At the DFT-r2SCAN level, Mg4PdAg [P4/mmm, no. 123] shows a density of states at the Fermi level of 0.28 per eV per atom.